Calculated properties

formula  space group  case  theory  remark  result
TiO2:Al (rutile, 2 Al_Ti + 1 V_O in 8 f.u.)  -  lowest-energy configuration found, (001) film under 0% biaxial strain, space group Cm, ideal rutile axes with a ≤ b, single domain at 0 K and constant strain  r2SCAN+rVV10 with PBEsol's Born charges and ε∞  this method missed its lab check; undoped rutile TiO2 comes out much too soft  minimum principal static relative permittivity 28.0; intermediate principal static dielectric constant 30.2; maximum static dielectric eigenvalue ε_max 67.8
Zr3P  P42/n  -  RPBE//rev-vdW-DF2  not checked against measurements  harmonic formation enthalpy at 298 K relative to solid Zr and black P -0.866 eV per atom
monoclinic indium gallium zinc oxide (InGaZnO4)  P2/m  vacancy–N defect pair (v_O–N_O), Ga and Zn ordered in rows, charge 0, spin 1/2, on the O site with 2 Ga and 2 Zn at a mean 1.99 Å and the O site with 2 Ga and 2 Zn at a mean 2.03 Å, about C1 symmetry, nucleus: O with 2 Ga at 1.88 to 2.07 Å and 2 Zn at 2.02 to 2.04 Å, 2.07 Å from the atom with the most spin  r2SCAN on HSE06 geometries  this charge is never the stable one; in a test radical the isotropic part was over 25% off the all-electron value  a_iso(¹⁷O) -60.2 MHz; oxygen-17 anisotropic hyperfine constant b, defined by A∥ = a + 2b -9.00 MHz
cubic ordered InAs0.25P0.75  P-43m  interstitial Ta atom (Ta_i), ordered alloy  r2SCAN+rVV10  this charge state isn't settled  r_min(Ta–P), charge state q = +1 2.41 Å
V_O with 2 N substituting for 2 adjacent O, near the amorphous Al2O3/amorphous InGa3Zn2O8 interface  -  a-Al2O3 side of interface 1, d = 0.7 Å  DFT-r2SCAN  one site in one model; one charge is only metastable; the glass itself may hold the carrier; includes a wider rearrangement of the stack; the same calculation in HSE06 missed its lab check  +4/+3 CTL referenced to the VBM of amorphous InGa3Zn2O8 0.19 eV
isolated Ga⁰–Ba⁰ atom pair  -  lowest state found, referenced to the free atoms  scalar-relativistic CCSD(T)  not checked against measurements  V(r = 0.4 Å) 4808.7 eV; V(r = 0.45 Å) 3375.3 eV; V(r = 0.5 Å) 2438.6 eV; V(r = 0.6 Å) 1371.9 eV; V(r = 0.7 Å) 817.1 eV; V(r = 0.8 Å) 493.4 eV
zinc-blende gallium monophosphide  -  Na substitutional on Ga (Na_Ga), best-case growth conditions for incorporation, μ_Na = -0.58 eV and μ_Ga = -0.61 eV with the elemental standard states as zero  r2SCAN with HSE06 band edges  not checked against measurements  formation energy (charge 0, Fermi level at VBM) 3.42 eV; formation energy (charge -2, Fermi level at VBM) 4.69 eV; formation energy with the Fermi level at midgap 2.43 eV
β-trisilicon tetranitride  -  Si on the N site (Si_N), N site surrounded by 3 Si atoms averaging 1.74 Å away, m_tot(q = 0) = 1 μB, m_tot(q = -1) = 0 μB, q = 0 not in its ground-state configuration  r2SCAN + one-dimensional multiphonon theory with HSE06 coupling  one charge is never the lowest (negative U); from an extrapolated curve; other routes probably dominate; depends on where the coupling is taken; such values missed their lab check badly, and real capture can be far faster  direct multiphonon hole capture cross-section at 300 K, charge state -1 2.7e-16 cm²
B at the [1-10]-tilt Σ11 (113) symmetric grain boundary in fcc Rh  -  interstitial, 1.19 solute atoms/nm²  LAK + Landauer transport  the same calculation in r2SCAN missed its lab check on pure metals' clean boundaries; may not be converged  segregation-induced change in GB specific resistance 0.013 fΩ m²; resistance–area product (RA) 0.199 fΩ m²; 1 − T̄ (T̄ = mean electron transmission probability) 32.1 %; Landauer conductance per unit area 1.616 ×10¹⁵ S/m²
surface reaction CHCHCH* → CHCHC* + H* on the Ni-terminated δ-Ni2Si(100) surface (axes b < a < c)  -  -  RPBE//rev-vdW-DF2  -  transition-state energy relative to the adsorbed reactant 0.79 eV
rutile-type TiO2–GeO2 superlattice with (100) interfaces  -  5 cation layers alternating with 1, no applied stress, P2/m space group  HSE06 on r2SCAN+rVV10 geometries  not checked against measurements  calculated bandgap energy 3.30 eV
SiMe3Cl adsorbed on Ir(111), with a quarter layer of O in fcc hollows (2×2)  -  coverage 0.98 per nm², reacted: split into SiC3H9 (on O) and Cl (on Ir), 1 Si-Cl bond opened  vdW-DF2  not checked against measurements; other products may be lower  reactive adsorption energy relative to the gas-phase molecule (negative = exothermic) -1.05 eV
Ru(0001) (clean surface)  -  reaction RuO4 → RuO4* (between the inhibitors) at a full inhibitor layer of CF3COOH (bound by CF3COOH → C2O2F3* + ½ H2; 6.3 per nm²), surface cell area 1.57 nm²  r2SCAN+rVV10  not checked against measurements; the inhibitors move aside, over an unknown barrier  energy of the adsorbed products relative to the separated reactants -2.69 eV
NbSi2  P6222  free-standing 0.65 nm diameter [0001] nanowire, 15 atoms per repeat, as Nb5Si10  DFT-r2SCAN  not checked against measurements; partly reconstructed from the ideal cut  per-atom excess energy E_exc vs. bulk (0 K) 1.092 eV per atom; excess energy per unit nominal surface area at 0 K 1.95 J/m^2
elemental silicon-I  -  Si–As defect pair (Si_i–As_Si), net charge +1 e  DFT-r2SCAN  such values missed their lab check; one k-point can split like atoms by about 0.3 eV; the frozen core may make Si's shifts 10 to 20% too large  Si 2p BE shift vs. defect-free bulk in the initial-state approximation (single atom 3.5 Å from the defect centre, higher-valued of 2 environments at this distance) 0.68 eV; Si 2p binding-energy shift from the defect-free crystal in the initial-state approximation (average of 2 atoms 3.7 Å from the defect center) 0.43 eV; initial-state shift in Si 2p core-electron binding energy (ΔCEBE) from its perfect-crystal value, for a single atom 3.9 Å from the defect center 0.42 eV; initial-state shift in Si 2p core-electron binding energy (ΔCEBE) from its perfect-crystal value, for a single atom 4.0 Å from the defect center 0.24 eV; Si 2p binding-energy shift from the defect-free crystal in the initial-state approximation (average of 2 atoms 4.1 Å from the defect center) 0.29 eV; Si 2p binding-energy shift from the defect-free crystal in the initial-state approximation (average of 2 atoms 4.3 Å from the defect center) 0.35 eV
gas-phase unimolecular decomposition of the AsH(OH) cation to As(OH) + H⁺  -  -  ωB97M-V//ωB97X-D3(BJ)  not checked against measurements  energy of dissociation at 0 K 8.01 eV
aqueous conversion of [Zr(O2)2(H2O)4] (dodecahedral, singlet, ligand bound by 4 O) to [Zr(HO2)(O2)(OH)(H2O)3] (dodecahedral, singlet, ligand bound by 3 O and 1 OH, protonated at coordinated O)  -  balanced by liquid water; ligand, in any protonation state: peroxide  ωB97M-V/SMD//B3LYP-D4 with 12 explicit outer waters and a learned potential's vibrations  not checked against measurements; unsure by about 10 kJ/mol  ΔG°(25 °C) 18.0 kJ mol⁻¹
amorphous SiO2 with 4.1 OH/nm²  -  bis(tert-butylimido)bis(dimethylamido)molybdenum adsorbed on a full inhibitor layer of butylphosphonic acid (bound by BuPO3H2 + OH* → PC4H10O3* + H2O; 3.4 per nm²), 1.45 nm² surface unit cell, gas-phase pressure of 10 Pa  transition-state theory on r2SCAN+rVV10  not checked against measurements; one patch of a glass that a learned potential made; the slab has a lower form; with estimated vibrations  log10 of the equilibrium site occupancy (fraction of sites) by the intact molecule at 250 °C, neglecting reactions -7.6
(100)-cut slab of B1-MgO (Fm-3m) with 8 cationic layers and vacuum on both sides  -  5 adsorbed H2O per face in a 2×2 cell (35 Å²)  r2SCAN+rVV10  this method missed its lab check  surface energy σ (mean of both faces, relative to the crystal and free H2O at 0 K) -1.01 J/m^2; [E(slab + n H2O) − E(bare slab) − n E(H2O)]/n -1.005 eV
reaction CHNH* → CH* + NH* on Si/Ti-terminated C54-TiSi2(131) (axes a < b < c)  -  -  RPBE//rev-vdW-DF2  not checked against measurements  reaction energy for separately adsorbed reactants and products -0.93 eV
CuAu-ordered GaAlAs2  P-4m2  interstitial Mg, an ordered alloy  DD-RSH-CAM  a further charge may be stable; a lower state may be missing; the guest may have taken a host atom's site; this method missed its lab check  lowest stable defect charge state 0.00 e
reaction SnCl2(OH)(g) + e⁻ → SnCl(OH)⁺(g) + Cl(g) + 2e⁻  -  -  ωB97M-V//ωB97X-D3(BJ)  not checked against measurements  minimum energy thermochemically required for the reaction at 0 K 11.54 eV
vapor-phase conversion of IrCl(CO)2 into IrH2Cl(CO)2 via H2 oxidative addition  -  -  transition-state theory with Eckart tunneling on r2SCAN-D4//ωB97X-D3(BJ)  the same calculation in ωB97M-V missed its lab check on rates; overstated, as the saddle lies below the reactants; may be far slower at low pressure  decadic logarithm of the reaction rate constant in cm³ per molecule per second at 100 °C in the high-pressure limit -9.7; decadic logarithm of the reaction rate constant in cm³ per molecule per second at 200 °C in the high-pressure limit -10.1; decadic logarithm of the reaction rate constant in cm³ per molecule per second at 300 °C in the high-pressure limit -10.3; decadic logarithm of the reaction rate constant in cm³ per molecule per second at 400 °C in the high-pressure limit -10.5
Ga-substituted wurtzite Al0.67Sc0.33N (8.33% cation-site substitution)  -  (0001)-oriented film at -3% biaxial strain, single Al28Sc16Ga4N48 special quasirandom structure, lowest unconstrained polarization-switching path found for 48 formula units  r2SCAN+rVV10  -  VTS per cation 23.24 Å³; c/a ratio in the transition-state geometry 1.688; calculated bandgap energy (at the transition state) 3.47 eV